(2×2)-O/Ir(111), 0.25 ML in fcc hollow sites, gain peak (mostly the C-H stretch of CH bonded to two C and Ru; the lower in wavenumber of 2 such) in the infrared difference spectrum (after less before, reacting groups only, field normal to the surface, 20 cm-1 line width) of the step Ru(EtCp)2 → C14H17Ru* + H* (Ru(EtCp)2 dissociates at a C-H bond of an ethyl's CH3), cell covering 1.0 square nanometres
functional: r2SCAN+rVV10
remark: not checked against measurements; the product may have lower forms
gain in integrated IR intensity per cell, taken as that of one line of matching height: 1.8 km/mol

Si(110) with adsorbed H covering the rest of the surface, gain peak (mostly the symmetric As-H stretch of AsH2 bonded to Ge) in the infrared difference spectrum (after less before, reacting groups only, field normal to the surface, 20 cm-1 line width) of the step AsH3(g) → AsH2* + H* (at two bonded surface atoms (bare Ge and bare Ge)), cell covering 1.3 square nanometres
functional: r2SCAN+rVV10
remark: not checked against measurements; the product may have lower forms
gain in integrated IR intensity per cell, taken as that of one line of matching height: 17 km/mol

(101) surface of α-cristobalite SiO2 with 4.9 Q³ silanols/nm², gain peak (mostly the O-H stretch of OH bonded to C and Hf) in the infrared difference spectrum (after less before, reacting groups only, field normal to the surface, 20 cm-1 line width) of the step O-HfCl3* + glycol → O-HfCl2(OCH2CH2OH)* + HCl (earlier: HfCl4 binds at O-H and loses Cl as HCl), cell covering 1.6 square nanometres
functional: r2SCAN+rVV10
remark: not checked against measurements; the product may have lower forms
gain in integrated IR intensity per cell, taken as that of one line of matching height: 15 km/mol

bare Ge(100), with buckled dimers (p(2×2)), gain peak (mostly the antisymmetric deformation of CH3 bonded to N; the lower in wavenumber of 2 such) in the infrared difference spectrum (after less before, reacting groups only, field normal to the surface, 20 cm-1 line width) of the step Hf(NMe2)4 → Hf(NMe2)3* + NMe2*, 1.3 nm² cell
functional: r2SCAN+rVV10
remark: not checked against measurements; the product may have lower forms
gain in integrated IR intensity per cell, taken as that of one line of matching height: 9.8 km/mol

clean Rh(111) surface, gain peak (mostly the antisymmetric C-H stretch of CH3 bonded to Si; the higher in wavenumber of 2 such) in the infrared difference spectrum (after less before, reacting groups only, field normal to the surface, 20 cm-1 line width) of the step SiMe3(NMe2) → SiMe3* + NMe2*, cell covering 1.0 square nanometres
functional: r2SCAN+rVV10
remark: not checked against measurements; the product may have lower forms
gain in integrated IR intensity per cell, taken as that of one line of matching height: 17 km/mol

clean Ru(0001) surface, gain peak (mostly the umbrella of CH3 bonded to three Ru) in the infrared difference spectrum (after less before, reacting groups only, field normal to the surface, 20 cm-1 line width) of the step AlMe2(OiPr) → AlMe(OiPr)* + Me*, cell covering 1.0 square nanometres
functional: r2SCAN+rVV10
remark: not checked against measurements; the product may have lower forms
gain in integrated IR intensity per cell, taken as that of one line of matching height: 14 km/mol